Computed values

tetragonal ZnBeSe2 (space group I-42d, #122) | DFT-PBEsol | total energy with respect to the Pmn21 structure -10.48 meV/atom